Calculated properties

* Ag$_5$Al$_7$ in P2/m, #10, Sn incorporated on the Al sublattice (next to 7 Ag and 5 Al), substituted fraction x = 1/14: TM electronic DOS in a window of about ±0.4 eV centered on the Fermi energy 0.331 states/eV per atom